Simulation summary

crystal, space group, system, theory, remark, result
amorphous In-Ga-Zn oxide (In:Ga:Zn = 1:1:4), -, "O atom (bonded to 4 Zn; 3.74 Å from the defect) at an O vacancy (charge +2; the missing O was bonded to 2 Ga and 1 Zn; nearest metals Zn at 2.6 Å, Ga at 3.0 Å, Zn at 3.1 Å, Ga at 3.1 Å and In at 3.1 Å)", LAK on r2SCAN geometries, such values missed their lab check; a learned potential made the glass; includes a lasting rearrangement of the glass, ¹⁷O QCC (C_Q) -1.43 MHz
diamond cubic Si, Fd-3m, "S on Si's site next to interstitial Cl, charge 0, spin 1/2, about Cs symmetry, nucleus: Si with 3 Si at 2.30 to 2.31 Å, with the most spin", HSE06, the isotropic part lacks core polarization, ²⁹Si A-tensor principal component of least magnitude -38.4 MHz; ²⁹Si A-tensor principal component of second-largest magnitude -39.0 MHz; largest-magnitude principal component of A(²⁹Si) -194 MHz
"dried amorphous SiO2, with strained, exposed Si and 1.4 free OH per nm²", -, "Si atom (in H6NSi2; bonded to 3 H and N; one of 2 alike) of reacted trisilylamine (split into H6NSi2 (on Si) and SiH3 (on O)), coverage 0.69 per nm²", HSE06 ΔSCF on r2SCAN+rVV10 geometries, "not checked against measurements; one small patch, and a learned potential made the glass; the surface is metastable, as it has a lower form; other products may be lower", ΔEB(Si 2p3/2) relative to gaseous SiH3(NSi2H6) (reference Si bound to 3 H and N) -0.19 eV
antipolar o-ZrO2 (Pbca) with Ti substituted at 18.8% of the cation sites, -, "cell and ions relaxed to zero stress, single Zr26Ti6O64 SQS cell", HSE06 on r2SCAN+rVV10 geometries, not checked against measurements, E − E_Pca2_1 14.6 meV per formula unit
CH2C(O)CHNCH on Cu(111), -, -, r2SCAN+rVV10//rev-vdW-DF2, the same calculation in rev-vdW-DF2 missed its lab check, "ΔE_form (ref. CH4(g), NH3(g), H2O(g), H2(g)) 7.20 eV"
•N=Si2 center near the Si3N4 interface with polar GaN surfaces, -, "3.4 Å into the amorphous Si3N4 from interface 2, the N face, (000-1), of GaN against Si3N4, Fermi level at the VBM of GaN, against H2 molecules", HISS, one site in one model; the defect moves or rebonds away from this site; not checked against measurements, "E^f (q = +1), H-passivated site as reference 0.71 eV"
3C-SiC, F-43m, "Ca on C's site, with the pure elements as reservoirs", rev-vdW-DF2 with HSE06 band edges, not converged with the cell's size; not checked against measurements, "defect formation enthalpy with the Fermi energy at midgap 8.21 eV; energetically most favorable charge state, Fermi level halfway between VBM and CBM 2 e"
Pd2Zn, "Pnma, #62", "r2SCAN-relaxed structure, b < a < c", PBEsol + Boltzmann transport with a constant mean free path, not checked against measurements, "Δρ⊥/ρ0 (orbital, averaged over three axes, Bλ = 100 T·nm) 2.9 %; Δρ⊥/ρ0 (orbital, averaged over three axes, Bλ = 1000 T·nm) 48 %; ordinary (orbital) longitudinal magnetoresistance averaged over three axes at a field–mean-free-path product of 100 T nm 0.85 %; ordinary (orbital) longitudinal magnetoresistance averaged over three axes at a field–mean-free-path product of 1000 T nm 12 %"